A surface W atom (bonded to 10 W, and to N of the adsorbate; level with the adsorbate-free surface's top heavy atom) beside reacted NF3 (split into N (on W) and 3 × F (on W)) on bare W(110) (coverage 0.88 per nm²) was studied in r2SCAN ΔSCF on r2SCAN+rVV10 geometries (remark: its lab check passed, but had no case like this; other products may be lower), where its Fermi-referenced W 4f7/2 XPS binding energy calibrated to a single measured peak equals 31.31 eV, its W 4f7/2 core-level shift with respect to the substrate line equals -0.08 eV, its initial-state part of BE(W 4f7/2) − BE(substrate W 4f7/2) equals 0.05 eV and its core-hole screening contribution to the W 4f7/2 BE shift relative to the substrate signal equals -0.13 eV.